{"compound": "reaction AlH(iPr-amd)* → Al(iPr-amd)* + H* on Al/Cu-terminated θ-CuAl2(101)", "system": "iPr-amd: N,N'-diisopropylacetamidinate", "method": "optB88-vdW//rev-vdW-DF2", "remark": "the same calculation in rev-vdW-DF2 missed its lab check", "ETS − EIS, with the adsorbed reactant as initial state [eV]": 0.37}
{"compound": "MoOCl4(ads) → MoOCl3(ads) + Cl(ads) on Mo(321) at a Si precoverage of 5.4 nm⁻²", "system": "surface cell area 1.11 nm²", "method": "RPBE//rev-vdW-DF2", "remark": "it may split as it lands; further bonds break past the saddle", "ETS − EIS, with the adsorbed reactant as initial state [eV]": 0.18}
{"compound": "CH3CH2I(ads) → CH2CH2I(ads) + H(ads) on Rh(111) at a F precoverage of 9.9 nm⁻²", "system": "surface cell area 1.01 nm²", "method": "RPBE//rev-vdW-DF2", "remark": "the barrier may be too high, as the path starts above the reactants' lowest state", "ETS − EIS, with the adsorbed reactant as initial state [eV]": 1.56, "reverse activation energy relative to the separately adsorbed products [eV]": 0.57, "transition-state energy relative to that on the clean surface, both referenced to the gas phase [eV]": 1.09}
{"compound": "SiCl3OH* → SiCl3* + OH* on O-precovered, Si-terminated Mo3Si(110) (11.8 O/nm²)", "system": "surface cell area 1.35 nm²", "method": "RPBE//rev-vdW-DF2", "remark": "the surface itself rearranges; it may split as it lands; the layer has a lower arrangement that the search missed; only an estimate, as no saddle converged; the reactant is unbound in this method, so this means little", "ETS − EIS, with the adsorbed reactant as initial state [eV]": 2.24}
{"compound": "elementary step *SiHI3 → *SiHI2 + *I on tetragonal-phase MoSi2(110) with mixed Mo/Si termination", "method": "RPBE//rev-vdW-DF2", "remark": "it probably has a faster way to split; further bonds break past the saddle", "ETS − EIS, with the adsorbed reactant as initial state [eV]": 0.30, "apparent activation barrier, referenced to the gas-phase reactant [eV]": -1.12}
{"compound": "elementary step SiI3N(C(CH3)(NCH3))(CH3)* → SiI3* + Me-amd* on CoSi2(110) with mixed Co/Si termination", "system": "Me-amd: N,N'-dimethylacetamidinate", "method": "optB88-vdW//rev-vdW-DF2", "remark": "the same calculation in rev-vdW-DF2 missed its lab check; a lower, chelated state may have been missed; the saddle is mainly another motion than the bond's breaking; further bonds break past the saddle", "ETS − EIS, with the adsorbed reactant as initial state [eV]": 0.32}
{"compound": "the reaction CH3CH2I* → CH2CH2I* + H* on Ir(111) precovered with 4.8 I per nm²", "system": "1.03 nm² cell", "method": "optB88-vdW//rev-vdW-DF2", "remark": "the same calculation in rev-vdW-DF2 missed its lab check on clean surfaces' barriers; the layer rearranges into a higher form than its reference, and a lower one may exist", "ETS − EIS, with the adsorbed reactant as initial state [eV]": 1.03, "reverse activation energy relative to the separately adsorbed products [eV]": 0.95, "apparent activation barrier, referenced to the gas-phase reactant [eV]": 0.34, "transition-state energy relative to that on the clean surface, both referenced to the gas phase [eV]": 1.24}
{"compound": "reaction Al(N(CH3)2)3* → Al(N(CH3)2)2* + N(CH3)2* on Al/Ni-terminated NiAl(110) precovered with 12.2 Al per nm²", "system": "surface cell area 1.64 nm²", "method": "optB88-vdW//rev-vdW-DF2", "remark": "the same calculation in rev-vdW-DF2 missed its lab check on clean surfaces' barriers", "ETS − EIS, with the adsorbed reactant as initial state [eV]": 0.66, "apparent activation barrier, referenced to the gas-phase reactant [eV]": -1.84, "transition-state energy relative to that on the clean surface, both referenced to the gas phase [eV]": 0.14}
{"compound": "cleavage of adsorbed cyclo[CH(SiCl3)CHCHCHCH] into adsorbed cyclopentadienyl and adsorbed SiCl3 on the mixed Si/Ti-terminated Ti5Si3(0001) surface", "method": "RPBE//rev-vdW-DF2", "remark": "the program warned about an electronic state; only an estimate, as no saddle converged; further bonds break past the saddle", "ETS − EIS, with the adsorbed reactant as initial state [eV]": 0.74, "apparent activation barrier, referenced to the gas-phase reactant [eV]": 0.21}
{"compound": "the reaction (CH3)2NNH2* → N(CH3)2* + NH2* on Ru(0001) precovered with 11.8 F per nm²", "system": "1.02 nm² cell", "method": "rev-vdW-DF2", "remark": "this method missed its lab check on clean surfaces' barriers; the barrier may be too high, as the path starts above the reactants' lowest state", "ETS − EIS, with the adsorbed reactant as initial state [eV]": 1.69, "transition-state energy relative to that on the clean surface, both referenced to the gas phase [eV]": 0.96}
{"compound": "reaction NiCp2* → Ni(Cp)* + (Cp)* on Ni/Si-terminated NiSi(111) precovered with 5.2 CH3 per nm²", "system": "surface cell area 1.54 nm²", "method": "optB88-vdW//rev-vdW-DF2", "remark": "the same calculation in rev-vdW-DF2 missed its lab check on clean surfaces' barriers; a lower path, on which other bonds change too, may exist; DFT didn't follow the whole path; the saddle is mainly another motion than the bond's breaking", "ETS − EIS, with the adsorbed reactant as initial state [eV]": 1.78, "apparent activation barrier, referenced to the gas-phase reactant [eV]": 1.22}
{"compound": "CHCCHCHC* → CCHCHCC* + H* step on a η2-CuAl(001) slab with Al/Cu termination, Miller indices referred to axes b < c < a", "method": "RPBE//rev-vdW-DF2", "ETS − EIS, with the adsorbed reactant as initial state [eV]": 1.25}
{"compound": "splitting of chemisorbed CH2 into adsorbed CH and a hydrogen adatom on Al-terminated Ni2Al3(10-11)", "method": "RPBE//rev-vdW-DF2", "ETS − EIS, with the adsorbed reactant as initial state [eV]": 1.39}
{"compound": "the reaction SiBrCH3* → SiCH3* + Br* on Si-terminated Mo5Si3(110)", "method": "r2SCAN+rVV10//rev-vdW-DF2", "remark": "the same calculation in rev-vdW-DF2 missed its lab check", "ETS − EIS, with the adsorbed reactant as initial state [eV]": 0.54}
{"compound": "AlBr3(ads) → AlBr2(ads) + Br(ads) on Al-terminated D023-ZrAl3(110)", "method": "RPBE//rev-vdW-DF2", "ETS − EIS, with the adsorbed reactant as initial state [eV]": 0.01, "apparent activation barrier, referenced to the gas-phase reactant [eV]": -1.44}
{"compound": "reaction Al(CH3)2Cl* → Al(CH3)Cl* + CH3* on Al-terminated γ-TiAl(110) precovered with 4.4 N(CH3)2 per nm²", "system": "surface cell area 1.37 nm²", "method": "RPBE//rev-vdW-DF2", "remark": "the reactant is unbound in this method, so this means little", "ETS − EIS, with the adsorbed reactant as initial state [eV]": 2.65}
{"compound": "reaction Ir(CH2CHCH2)(CH2CCH2)* → Ir(CH2CHCH2)* + CH2CCH2* on Si-terminated IrSi(011) (axes b < a < c) precovered with 15.3 Si per nm²", "system": "surface cell area 1.57 nm²", "method": "r2SCAN+rVV10//rev-vdW-DF2", "remark": "the same calculation in rev-vdW-DF2 missed its lab check on clean surfaces' barriers; the surface itself rearranges; the saddle has no imaginary mode on a rigid slab; the layer is metastable; the saddle is mainly another motion than the bond's breaking", "ETS − EIS, with the adsorbed reactant as initial state [eV]": 1.31}
{"compound": "the reaction RuH(PF3)2* → RuH(PF3)* + PF3* on Al/Ru-terminated RuAl(110)", "method": "optB88-vdW//rev-vdW-DF2", "remark": "the same calculation in rev-vdW-DF2 missed its lab check", "ETS − EIS, with the adsorbed reactant as initial state [eV]": 0.29}
{"compound": "splitting of Co(PF3)3* into co-products Co(PF3)2* and PF3* on the (0001) face of cobalt", "method": "rev-vdW-DF2", "remark": "this method missed its lab check; a bond is so stretched that an adsorbate may be little more than its pieces; a ligand is bound by another atom than usual", "ETS − EIS, with the adsorbed reactant as initial state [eV]": 0.36}
{"compound": "transfer of one iodine atom from ScI3* to the surface, leaving ScI2*, on H-modified Al3Sc(111) (Al/Sc-terminated, 10.3 preadsorbed H/nm²)", "system": "surface cell area 1.16 nm²", "method": "r2SCAN+rVV10//rev-vdW-DF2", "remark": "the same calculation in rev-vdW-DF2 missed its lab check on clean surfaces' barriers; the barrier may be too high, as the path starts above the reactants' lowest state; the saddle has no imaginary mode on a rigid slab", "ETS − EIS, with the adsorbed reactant as initial state [eV]": 0.89, "apparent activation barrier, referenced to the gas-phase reactant [eV]": -1.99, "transition-state energy relative to that on the clean surface, both referenced to the gas phase [eV]": 0.97}
{"compound": "the reaction AlI3* → AlI2* + I* on Al-terminated Al3Ti(110) precovered with 17.1 Al per nm²", "system": "1.4 nm² cell", "method": "RPBE//rev-vdW-DF2", "remark": "the surface itself rearranges", "ETS − EIS, with the adsorbed reactant as initial state [eV]": 0.01}
{"compound": "transformation of surface-bound Hf(NH3)F4 into surface-bound Hf(NH2)(HF)F3 on the hafnium/nitrogen-terminated (100) face of HfN", "method": "optB88-vdW//rev-vdW-DF2", "remark": "the same calculation in rev-vdW-DF2 missed its lab check", "ETS − EIS, with the adsorbed reactant as initial state [eV]": 1.56}
{"compound": "reaction Ti(CH3CH(CH3)O)* → Ti* + CH3CH(CH3)O* on Si/Ti-terminated C54-TiSi2(131) (axes a < b < c)", "method": "RPBE//rev-vdW-DF2", "ETS − EIS, with the adsorbed reactant as initial state [eV]": 0.57}